| crystal | symmetry | method | result |
|---|---|---|---|
| RhFe7 | Fm-3m | hybrid DFT (HSE06) | net magnetic moment 2.8 μB per atom |
| W4PtGaS8 | F-43m | HSE12s | volume 18 Å³ per atom |